DFT results

| compound | space group | theory | vacuum work function [eV] |
|---|---|---|---|
| Ta5N6(11-20) surface | #193 | GGA-PBEsol | 3.84 |